DFT results

InGa3N4 [P-43m], (221) surface | r2SCAN (remark: may be polar) | surface energy: 2.29 J/m2